First-principles data

| Compound | Symmetry | Case | Theory | Remark | Energy of substitution [eV] |
|---|---|---|---|---|---|
| ordered Mg0.5Cd0.5S0.5Te0.5 | No. 24 | As_S center, 1 in 8 | AM05 | doubtful: it includes the strain energy of another functional's geometry | 2.4 |